DFT results

According to DFT (r2SCAN), Zn4Se3Te (space group I-42m) has an elastic stiffness constant C33 of 85.87 GPa, an elastic stiffness constant C44 of 40.18 GPa, a Poisson's ratio from the Hill-averaged bulk and shear moduli of 0.294, a longitudinal sound speed in the polycrystalline material of 4.303 km s⁻¹, an isotropic aggregate V_S of 2.324 km s⁻¹ and an elastic Debye temperature θ_D of 268.1 K. At the DFT (r2SCAN) level, tetragonal TiWCu (space group P4/nmm) shows an elastic stiffness constant C33 of 311.4 GPa, an elastic stiffness constant C44 of 82.43 GPa, a Poisson's ratio from the Hill-averaged bulk and shear moduli of 0.298, a longitudinal sound speed in the polycrystalline material of 5.291 km s⁻¹, an isotropic aggregate V_S of 2.837 km s⁻¹ and an elastic Debye temperature θ_D of 386.2 K. According to DFT (PBEsol), Ti2Ta5 (space group I4/mmm) has an elastic stiffness constant C33 of 211.7 GPa, an elastic stiffness constant C44 of 56.69 GPa, a Poisson's ratio from the Hill-averaged bulk and shear moduli of 0.361, a longitudinal sound speed in the polycrystalline material of 4.201 km s⁻¹, an isotropic aggregate V_S of 1.960 km s⁻¹ and an elastic Debye temperature θ_D of 253.9 K. According to DFT (PBEsol), tetragonal Ir4Pt5 (space group I4/mmm) has an elastic stiffness constant C33 of 477.0 GPa, an elastic stiffness constant C44 of 142.6 GPa, a Poisson's ratio from the Hill-averaged bulk and shear moduli of 0.328, a longitudinal sound speed in the polycrystalline material of 4.720 km s⁻¹, an isotropic aggregate V_S of 2.387 km s⁻¹ and an elastic Debye temperature θ_D of 325.8 K. At the DFT (PBEsol) level, tetragonal Pt4Zn3Ga (space group I4/mmm) shows an elastic stiffness constant C33 of 264.7 GPa, an elastic stiffness constant C44 of 77.86 GPa, a Poisson's ratio from the Hill-averaged bulk and shear moduli of 0.336, a longitudinal sound speed in the polycrystalline material of 4.446 km s⁻¹, an isotropic aggregate V_S of 2.209 km s⁻¹ and an elastic Debye temperature θ_D of 305.5 K. According to DFT (PBEsol), hexagonal Sc2NS (space group P6_3/mmc) has an elastic stiffness constant C33 of 305.8 GPa, an elastic stiffness constant C44 of 121.7 GPa, a Poisson's ratio from the Hill-averaged bulk and shear moduli of 0.207, a longitudinal sound speed in the polycrystalline material of 8.593 km s⁻¹, an isotropic aggregate V_S of 5.222 km s⁻¹ and an elastic Debye temperature θ_D of 713.6 K. According to rVV10, Hf3S2SeTe3 (space group R3) has an elastic stiffness constant C33 of 40.48 GPa, an elastic stiffness constant C44 of 10.37 GPa and a Poisson's ratio from the Hill-averaged bulk and shear moduli of 0.242. According to hybrid DFT (HSE06), MgAuCu2 (space group I4/mmm) has an elastic stiffness constant C33 of 127.6 GPa, an elastic stiffness constant C44 of 65.54 GPa and a Poisson's ratio from the Hill-averaged bulk and shear moduli of 0.329. According to DFT (PBEsol), tetragonal CaIrGa3 (space group I4mm) has an elastic stiffness constant C33 of 140.0 GPa, an elastic stiffness constant C44 of 27.16 GPa, a Poisson's ratio from the Hill-averaged bulk and shear moduli of 0.360, a longitudinal sound speed in the polycrystalline material of 3.852 km s⁻¹, an isotropic aggregate V_S of 1.800 km s⁻¹ and an elastic Debye temperature θ_D of 226.2 K. At the DFT (PBEsol) level, rhombohedral MgPdO3 (space group R-3) shows an elastic stiffness constant C33 of 222.1 GPa, an elastic stiffness constant C44 of 82.50 GPa, a maximum zone-centre phonon frequency ω_max of the modelled cell of 646.9 cm^-1, a Poisson's ratio from the Hill-averaged bulk and shear moduli of 0.308, a longitudinal sound speed in the polycrystalline material of 6.894 km s⁻¹ and an isotropic aggregate V_S of 3.634 km s⁻¹. According to DFT (PBEsol), hexagonal SrPt3Si2 (space group P6/mmm) has an elastic stiffness constant C33 of 326.7 GPa, an elastic stiffness constant C44 of 62.49 GPa and a Poisson's ratio from the Hill-averaged bulk and shear moduli of 0.342. According to DFT (PBEsol), tetragonal YPd5Sn (space group P4/mmm) has an elastic stiffness constant C33 of 190.3 GPa, an elastic stiffness constant C44 of 69.07 GPa and a Poisson's ratio from the Hill-averaged bulk and shear moduli of 0.339. At the DFT (PBEsol) level, tetragonal SrScIn (space group P4/nmm) shows an elastic stiffness constant C33 of 53.59 GPa, an elastic stiffness constant C44 of 17.60 GPa, a Poisson's ratio from the Hill-averaged bulk and shear moduli of 0.291, a longitudinal sound speed in the polycrystalline material of 3.681 km s⁻¹, an isotropic aggregate V_S of 1.999 km s⁻¹ and an elastic Debye temperature θ_D of 211.3 K. At the DFT (PBEsol) level, TaW6 (space group R-3) shows an elastic stiffness constant C33 of 481.5 GPa, an elastic stiffness constant C44 of 154.3 GPa, a Poisson's ratio from the Hill-averaged bulk and shear moduli of 0.295, a longitudinal sound speed in the polycrystalline material of 5.119 km s⁻¹, an isotropic aggregate V_S of 2.759 km s⁻¹ and an elastic Debye temperature θ_D of 364.6 K. According to DFT (r2SCAN), tetragonal TaWN (space group P4/nmm) has an elastic stiffness constant C33 of 554.6 GPa, an elastic stiffness constant C44 of 162.8 GPa, a Poisson's ratio from the Hill-averaged bulk and shear moduli of 0.261, a longitudinal sound speed in the polycrystalline material of 5.937 km s⁻¹, an isotropic aggregate V_S of 3.376 km s⁻¹ and an elastic Debye temperature θ_D of 482.3 K. According to DFT (PBEsol), rhombohedral Ca3Ni7Si2 (space group R-3m) has an elastic stiffness constant C33 of 216.0 GPa, an elastic stiffness constant C44 of 55.88 GPa, a Poisson's ratio from the Hill-averaged bulk and shear moduli of 0.291, a longitudinal sound speed in the polycrystalline material of 5.713 km s⁻¹, an isotropic aggregate V_S of 3.103 km s⁻¹ and an elastic Debye temperature θ_D of 424.5 K. At the DFT (r2SCAN) level, tetragonal La4Y4Sc (space group I4/mmm) shows an elastic stiffness constant C33 of 47.13 GPa, an elastic stiffness constant C44 of 28.10 GPa, a Poisson's ratio from the Hill-averaged bulk and shear moduli of 0.288, a longitudinal sound speed in the polycrystalline material of 3.253 km s⁻¹, an isotropic aggregate V_S of 1.776 km s⁻¹ and an elastic Debye temperature θ_D of 181.8 K. According to hybrid DFT (HSE06), MgCdTe2 (space group I-42d) has an elastic stiffness constant C33 of 50.11 GPa, an elastic stiffness constant C44 of 19.44 GPa, a Poisson's ratio from the Hill-averaged bulk and shear moduli of 0.336, a longitudinal sound speed in the polycrystalline material of 3.475 km s⁻¹, an isotropic aggregate V_S of 1.726 km s⁻¹ and an elastic Debye temperature θ_D of 177.1 K. According to DFT (PBEsol), Ba2Cu6P3 (space group P-62m) has an elastic stiffness constant C33 of 155.3 GPa, an elastic stiffness constant C44 of 30.74 GPa and a Poisson's ratio from the Hill-averaged bulk and shear moduli of 0.346. According to DFT (PBEsol), tetragonal LaZnRhGe2 (space group I-4m2) has an elastic stiffness constant C33 of 170.2 GPa, an elastic stiffness constant C44 of 50.23 GPa, a Poisson's ratio from the Hill-averaged bulk and shear moduli of 0.317, a longitudinal sound speed in the polycrystalline material of 4.644 km s⁻¹, an isotropic aggregate V_S of 2.405 km s⁻¹ and an elastic Debye temperature θ_D of 303.3 K. According to DFT (PBEsol), Sc3O (space group P6322) has an elastic stiffness constant C33 of 171.7 GPa, an elastic stiffness constant C44 of 53.76 GPa, a Poisson's ratio from the Hill-averaged bulk and shear moduli of 0.257, a longitudinal sound speed in the polycrystalline material of 6.643 km s⁻¹, an isotropic aggregate V_S of 3.798 km s⁻¹ and an elastic Debye temperature θ_D of 486.0 K. According to DFT (PBEsol), Pt8Sn (space group I4/mmm) has an elastic stiffness constant C33 of 320.3 GPa, an elastic stiffness constant C44 of 79.81 GPa, a Poisson's ratio from the Hill-averaged bulk and shear moduli of 0.386, a longitudinal sound speed in the polycrystalline material of 4.170 km s⁻¹, an isotropic aggregate V_S of 1.795 km s⁻¹ and an elastic Debye temperature θ_D of 242.5 K. According to DFT (PBEsol), hexagonal Ca3PdAl3Ge2 (space group P-62m) has an elastic stiffness constant C33 of 130.9 GPa, an elastic stiffness constant C44 of 67.64 GPa, a Poisson's ratio from the Hill-averaged bulk and shear moduli of 0.217, a longitudinal sound speed in the polycrystalline material of 5.736 km s⁻¹, an isotropic aggregate V_S of 3.448 km s⁻¹ and an elastic Debye temperature θ_D of 418.6 K. According to DFT (PBEsol), hexagonal SrAgIn (space group P-62m) has an elastic stiffness constant C33 of 70.67 GPa, an elastic stiffness constant C44 of 29.84 GPa, a Poisson's ratio from the Hill-averaged bulk and shear moduli of 0.282, a longitudinal sound speed in the polycrystalline material of 3.403 km s⁻¹, an isotropic aggregate V_S of 1.875 km s⁻¹ and an elastic Debye temperature θ_D of 209.7 K. At the DFT (PBEsol) level, tetragonal Ta5W4Ru (space group P4/mmm) shows an elastic stiffness constant C33 of 432.4 GPa, an elastic stiffness constant C44 of 86.69 GPa, a Poisson's ratio from the Hill-averaged bulk and shear moduli of 0.337, a longitudinal sound speed in the polycrystalline material of 4.739 km s⁻¹, an isotropic aggregate V_S of 2.348 km s⁻¹ and an elastic Debye temperature θ_D of 309.4 K. At the DFT (PBEsol) level, rhombohedral W4C3 (space group R-3m) shows an elastic stiffness constant C33 of 575.3 GPa, an elastic stiffness constant C44 of 148.7 GPa, a Poisson's ratio from the Hill-averaged bulk and shear moduli of 0.314, a longitudinal sound speed in the polycrystalline material of 5.896 km s⁻¹, an isotropic aggregate V_S of 3.071 km s⁻¹ and an elastic Debye temperature θ_D of 458.2 K. At the DFT (PBEsol) level, tetragonal ordered Mg0.5Zn0.5GeP2 (space group I-4) shows an elastic stiffness constant C33 of 106.4 GPa, an elastic stiffness constant C44 of 51.64 GPa, a maximum zone-centre phonon frequency ω_max of the modelled cell of 398.1 cm^-1, a Poisson's ratio from the Hill-averaged bulk and shear moduli of 0.281, a longitudinal sound speed in the polycrystalline material of 5.961 km s⁻¹ and an isotropic aggregate V_S of 3.288 km s⁻¹. According to DFT (PBEsol), tetragonal Cr4Ga (space group I4/m) has an elastic stiffness constant C33 of 412.4 GPa, an elastic stiffness constant C44 of 135.4 GPa, a Poisson's ratio from the Hill-averaged bulk and shear moduli of 0.281, a longitudinal sound speed in the polycrystalline material of 7.187 km s⁻¹, an isotropic aggregate V_S of 3.964 km s⁻¹ and an elastic Debye temperature θ_D of 580.6 K. According to vdW-DF, tetragonal zinc indium selenide (space group P-42m) has an elastic stiffness constant C33 of 45.24 GPa, an elastic stiffness constant C44 of 23.67 GPa, a Poisson's ratio from the Hill-averaged bulk and shear moduli of 0.275, a longitudinal sound speed in the polycrystalline material of 3.374 km s⁻¹, an isotropic aggregate V_S of 1.881 km s⁻¹ and an elastic Debye temperature θ_D of 200.2 K. According to DFT (r2SCAN), rhombohedral Cd2BiSbO6 (space group R3) has an elastic stiffness constant C33 of 142.5 GPa, an elastic stiffness constant C44 of 37.12 GPa, a mixing energy relative to CdBiO3 and CdSbO3 in the R3 structure of -145.1 meV atom⁻¹, a Poisson's ratio from the Hill-averaged bulk and shear moduli of 0.346, a longitudinal sound speed in the polycrystalline material of 4.803 km s⁻¹ and an isotropic aggregate V_S of 2.332 km s⁻¹. At the DFT (PBEsol) level, tetragonal Mg3PtAu2 (space group P4/mmm) shows an elastic stiffness constant C33 of 125.3 GPa, an elastic stiffness constant C44 of 67.68 GPa and a Poisson's ratio from the Hill-averaged bulk and shear moduli of 0.341. According to DFT (PBEsol), tetragonal Ti4In2C (space group I4_1/amd) has an elastic stiffness constant C33 of 192.0 GPa, an elastic stiffness constant C44 of 53.12 GPa, a Poisson's ratio from the Hill-averaged bulk and shear moduli of 0.278, a longitudinal sound speed in the polycrystalline material of 5.910 km s⁻¹, an isotropic aggregate V_S of 3.280 km s⁻¹ and an elastic Debye temperature θ_D of 432.6 K.